Calculated properties

| crystal | space group | case | functional | remark | result |
|---|---|---|---|---|---|
| orthorhombic NiRuW$_2$ | Pmmn | neutral missing nickel atom, Ni-rich limit | DFT-r2SCAN | - | E$_{form}$ 2.84 eV |
| monoclinic As$_2$Ca$_3$GaLiS$_2$ | P2/m | neutral missing sulfur atom, S-rich limit | DFT-r2SCAN | - | E$_{form}$ 5.32 eV |
| monoclinic Ag$_2$Ho$_4$O$_7$ | C2/m | - | DFT-r2SCAN | 4f moments left out | net magnetization 0.00 Bohr magnetons per atom |
| monoclinic Ba$_4$Na$_2$O$_{10}$ | C2/m | - | DFT-r2SCAN | - | B$_0$ 70 GPa |
| (1 1 2)-oriented orthorhombic Ru$_2$SnY$_2$ surface | Immm | - | DFT-r2SCAN | - | work function 3.75 eV |
| (2 1 1)-oriented cubic O$_{24}$SiSr$_8$Ti$_7$ surface | Pm$\bar{3}$m | - | DFT-r2SCAN | may be polar | specific surface energy 1.48 J/m² |
| monoclinic IrMg$_2$O$_8$SbSn | C2 | - | DFT-HSE06 | - | ΔH$_f$ -1.76 eV atom⁻¹ |
| Si27As4 | I-43m | - | DFT-r2SCAN | - | volume per atom 20.6 A^3/atom |
| Pt3AgSn6 | P-3m1 | - | DFT-r2SCAN | - | ρ$_{calc}$ 10.32 g/cm^3; signed distance to the hull of all other phases (positive above) 122 meV/atom; cohesive energy of the solid 4.22 eV atom⁻¹; D(E$_F$) 0.39 per eV per atom |
| GdCu18In9Ga8O36 | P3m1 | - | DFT-r2SCAN | - | B$_0$ 142 GPa |
| orthorhombic palladium monosilicide | - | - | DFT-r2SCAN | - | shear modulus μ 67 GPa; elastic modulus 176 GPa |
| tetragonal GaKLa$_2$Se$_5$ | I4/mcm | - | DFT-HSE06 | - | volume per atom 27.8 A^3/atom |
| orthorhombic SSeV | Imma | - | DFT-PBEsol | - | maximum local moment m$_{max}$ 0.20 μ_B; magnetisation μ$_{0M}$ 0.04 T; absolute spin polarisation at the Fermi level 1 % |
| triclinic BiCa$_2$Fe$_2$KLa$_2$O$_{12}$Ti | P$\bar{1}$ | - | DFT-r2SCAN | the magnetic order is undecided | maximum local moment m$_{max}$ 3.87 μ_B; magnetisation μ$_{0M}$ 0.20 T; energy by which FM order is favored over the best competing order -162.8 meV per magnetic atom |
| (0 1 1)-oriented triclinic As$_4$BrC$_{12}$F$_{31}$N$_{12}$ surface | P1 | - | r2SCAN+rVV10 | - | specific surface energy 0.09 J/m² |
| orthorhombic Al$_2$BeO$_6$Si | Cmce | - | DFT-r2SCAN | - | volume per atom 8.5 A^3/atom |